compound	symmetry	system	theory	remark	result
uncovered (111) face of aluminum	-	surface Al atom (bonded to 9 Al, and to Zr of the adsorbate; 0.1 Å above the adsorbate-free surface's top heavy atom; one of 2 alike) beside intact adsorbed Zr(NMe2)4, adsorbed at an areal density of 0.91/nm²	r²SCAN ΔSCF on r²SCAN+rVV10 geometries	its lab check passed, but had no case like this	E_B(Al 2p3/2) (E_F = 0, calibrated to one experimental line) 72.42 eV; Al 2p3/2 binding energy shift relative to the substrate peak -0.23 eV; initial-state part of BE(Al 2p3/2) − BE(substrate Al 2p3/2) -0.20 eV; final-state component of the Al 2p3/2 CLS (referenced to the substrate line) -0.03 eV
aqueous-phase reaction of F⁻ with Si(OH)3-SiH2SiH3 (Si cluster model) that breaks the Si-Si bond	-	associative pathway, 3 additional explicit waters, etchant concentration 1 mol/L	LC-ωPBE-D3(BJ)/SMD//B3LYP-D4	this method missed its lab check	largest free energy barrier at 25 °C measured from the reactants or any preceding minimum 60.8 kJ/mol; log10 of the Eyring rate constant per bond (s⁻¹) at 25 °C and 1 M etchant 2.1
the reaction Mo(CH2CHCHCH2)3* → Mo(CH2CHCHCH2)2(CH2CHCHCH)* + H* on Mo(110) precovered with 11.4 O per nm²	-	1.75 nm² cell	harmonic transition-state theory on rev-vdW-DF2	this method missed its lab check on clean surfaces' barriers; the layer has a lower arrangement that the search missed; a lower path may have been missed; may be too fast, as any rise to the separated fragments isn't counted	log10 of the forward rate coefficient in s⁻¹ at 200 °C 7.6; log10 of the forward rate coefficient in s⁻¹ at 300 °C 8.6; log10 of the forward rate coefficient in s⁻¹ at 400 °C 9.3
rhombohedral (R3m) InGaZnO4 in which 6.25% of the Ga is replaced by B ([B] = 7.7×10²⁰ cm⁻³)	-	Ga and Zn on separate crystal planes, periodically arranged neutral dopants, cell fixed to the undoped r2SCAN one, site point group m, spin-orbit interaction omitted	DFT (r2SCAN)	not checked against measurements	doping-induced conduction band edge shift (aligned at the host cores) -0.018 eV; remaining spectral weight at the bottom of the conduction band 95 %; boron character of the conduction band edge 0.5 %
titanium ruthenium phosphide TiRuP	P-62m, hexagonal	-	hybrid DFT (HSE06)	not checked against measurements; the lattice has imaginary phonons at 295 K in one or more functionals	a-axis ρ₀λ figure of merit in the constant-mean-free-path approximation 27.2 ×10⁻¹⁶ Ω m²; ρ₀λ product along c (constant mean free path approximation) 13.6 ×10⁻¹⁶ Ω m²; directionally averaged resistivity–mean free path product, constant-λ approximation 20.4 ×10⁻¹⁶ Ω m²
hydroxylated rutile SnO2(110), with 4.7 terminal OH and 4.7 bridging OH per nm²	-	Si atom (in Cl5Si2; bonded to 3 Cl and Si) of the adsorbed product of the step O-H* + Si2Cl6 → O-Si(SiCl3)Cl2* + HCl (SiCl3 = trichlorosilyl), coverage 0.78 per nm²	HSE06 ΔSCF on r²SCAN+rVV10 geometries	not checked against measurements; the product may have lower forms	Si 2p3/2 CLS vs. the Si site with 3 Cl and one Si as bonded neighbors in gas-phase Si2Cl6 -1.21 eV
lone Ni adatom on 1.5% biaxially compressed Rh(111)	-	-	r²SCAN+rVV10	this method missed its lab check on metal adatoms; functionals disagree on its spin; the slab's magnetism may be an artefact	atomic adsorption energy with respect to the isolated atom (negative means binding) -3.777 eV
gas-phase protolysis ScCp3 + CH3OH → Sc(CH3O)Cp2 + CpH	-	-	transition-state theory with Eckart tunneling on r²SCAN-D4//ωB97X-D3(BJ)	the same calculation in ωB97M-V missed its lab check on rates; overstated, as the saddle lies below the reactants	log10(k_∞/cm³ molecule⁻¹ s⁻¹) at 100 °C -9.5; log10(k_∞/cm³ molecule⁻¹ s⁻¹) at 200 °C -10.0; log10(k_∞/cm³ molecule⁻¹ s⁻¹) at 300 °C -10.6; log10(k_∞/cm³ molecule⁻¹ s⁻¹) at 400 °C -11.1
HfO2-on-SiO2 dielectric stack on the (001) surface of silicon	-	Si atom (bonded to 3 O at 1.60 to 1.80 Å and 1 Hf at 3.02 Å; 1.2 Å from the defect's centre; 0.3 Å into the amorphous HfO2 from the SiO2/HfO2 interface nearest the channel's upper face) at an O vacancy (charge 0; 0.1 Å into the amorphous SiO2 from the SiO2/HfO2 interface nearest the channel's upper face) in a stack	r²SCAN ΔSCF on HSE06 geometries	atoms' shifts narrowly missed their lab check; one small model of the interface; a final state kept from drawing electrons into an empty level; the frozen core made Si's shifts 12% too large in test molecules; includes this model's interface dipole	binding-energy shift of the Si 2p photoemission line from its mean position in the defect-free Si interior 2.16 eV
bilayer of HfSSe (Se-Hf-S from the bottom) on HfSSe (S-Hf-Se from the bottom) in AbC AbC stacking	-	sites labeled bottom to top, uppercase for anions and lowercase for cations	optB86b-vdW	not checked against measurements	VBM relative to the vacuum level above -5.842 eV; CB edge position vs. top vacuum level -5.202 eV
diamond cubic elemental silicon	-	substitutional W impurity (W_Si), charge -1, spin 1/2, about D2d symmetry, nucleus: Si with 4 Si at 2.35 to 2.36 Å, 3.87 Å from the atom with the most spin, mean of 4 alike	r²SCAN on HSE06 geometries	the isotropic part lacks core polarization	²⁹Si isotropic hf coupling (A_xx + A_yy + A_zz)/3 -45.5 MHz; anisotropic part b of the silicon-29 hyperfine interaction (where A∥ = a + 2b) -2.48 MHz
2H-aluminium nitride	-	vacant N site next to Y on the Al site (Vac_N–Y_Al), charge +2, spin 1/2, about Cs symmetry, nucleus: Al with 4 N at 1.82 to 2.22 Å, 3.82 Å from the atom with the most spin	hybrid DFT (HSE06)	the isotropic part lacks core polarization	isotropic hyperfine parameter a for ²⁷Al -6.81 MHz; ²⁷Al dipolar hyperfine coupling b (A_∥ = a_iso + 2b) 1.60 MHz